r²SCAN run on Ca2Pd5Zn2Ga (P4/mbm) finished: real part ε_1 of the complex permittivity for 633 nm light = -8.5, imaginary relative permittivity (2nk) at 633 nm = 12
r²SCAN run on Cu1 Fe4 Zn4 (I4/mmm) finished: real part ε_1 of the complex permittivity for 633 nm light = -6.2, imaginary relative permittivity (2nk) at 633 nm = 15
r²SCAN run on Ca6 In5 Pd1 (Immm) finished: real part ε_1 of the complex permittivity for 633 nm light = -6.4, imaginary relative permittivity (2nk) at 633 nm = 9.2
r²SCAN run on B2 Pt8 Si1 (C2/m) finished: real part ε_1 of the complex permittivity for 633 nm light = -1.9, imaginary relative permittivity (2nk) at 633 nm = 21